First-principles data

1. orthorhombic MnMoAs<sub>2</sub> (#31), 90° spin-spiral state: DFT-LDA largest spin moment on one atom 1.884 μB, energy relative to the parallel start 119.3 meV per Mn atom